First-principles data

compound	symmetry	theory	remark	mixing energy relative to NaTaO3 and NaNbO3 in the P4/mbm structure [meV atom⁻¹]
Na2TaNbO6	P4/m	r²SCAN0	doubtful: it includes the strain energy of another functional's geometry	0.212